| crystal | symmetry | method | bandwidth of hyperbolic dispersion [eV] | mean imaginary dielectric constant ε₂ due to interband transitions at wavelengths of 800 to 2500 nm |
|---|---|---|---|---|
| YScInAl | P4mm | r2SCAN | 0.00 | 29 |
| Ca5Rh2Au2 | Cmce | r2SCAN | 0.00 | 33 |
| BaRh3In2 | P6/mmm | r2SCAN | 0.00 | 31 |
| HfAu2Zn8 | Immm | r2SCAN | 0.00 | 48 |
| Sr3RhIn3Sn2 | P-62m | r2SCAN | 0.00 | 24 |
| Zr6FeSi2 | P-62m | r2SCAN | 0.00 | 44 |
| SrRhSi2 | R-3m | r2SCAN | 0.00 | 21 |
| YbAuCd | Pnma | r2SCAN | 0.00 | 51 |
| Ag4Al3 | Cm | r2SCAN | 0.00 | 61 |
| La3Zn2Si4 | C2/m | r2SCAN | 0.00 | 26 |
| MgCo2Al3 | P4/mmm | r2SCAN | 0.00 | 27 |
| VRh6Sb | P4/mmm | r2SCAN | 0.00 | 57 |